MnP2SnS6, freestanding sheet by DFT-LDA → hole effective mass mh* harmonically averaged over directions 0.804 m0, largest local magnetic moment (spin contribution) 4.044 μ_B
ScSb3Se2Te4 (Pm), sheet, 2 layers by PBE+D3(BJ) → hole effective mass mh* harmonically averaged over directions 0.508 m0
Hf2SiGe3N8 (Cm, No. 8) by GGA-PBEsol (remark: doubtful) → hole effective mass mh* harmonically averaged over directions 0.879 m0
InGa3Al4P6As2 (Cm, No. 8) by GGA-PBEsol → hole effective mass mh* harmonically averaged over directions 0.235 m0
ScGe2SbS5 (P3m1, No. 156) by DFT-LDA → hole effective mass mh* harmonically averaged over directions 0.573 m0
ZnHfO3 (R3c, No. 161) by GGA-PBE → hole effective mass mh* harmonically averaged over directions 2.710 m0
CsRbPdCl6 (F-43m, No. 216) by GGA-PBEsol (remark: doubtful) → hole effective mass mh* harmonically averaged over directions 1.713 m0
AlGa2B3N3P3 (P31m, No. 157) by GGA-PBE → hole effective mass mh* harmonically averaged over directions 0.416 m0, Hill-averaged shear modulus GH 116.6 GPa, Hill-averaged Young's modulus 280.7 GPa, highest phonon frequency at q = 0 for the cell used in the calculation 850.2 1/cm, E_mix (ref. AlBNP and GaBNP, both P3m1) -0.308 meV/atom